Simulation summary

Q: What does DFT (r2SCAN) give for Si2GeO6 (C222) (remark: doubtful: it includes the strain energy of another functional's geometry)?
A: The energy of mixing ΔE_mix (reference states: SiO2 and GeO2, both in space group P6422) is 4.061 meV/atom.